{"compound": "zinc-blende InP", "space_group": "F-43m", "system": "P on In's site next to P on In's site, charge 0, C1 symmetry, local vibrational mode: the 12th highest of 15 found about its light atoms, shared by the defect's P and P, in a phonon gap", "method": "r²SCAN", "remark": "further local modes may be missing", "angle of the motion from a ⟨110⟩ direction (for the defect's P with the shorter distance to its nearest P) [degrees]": 15}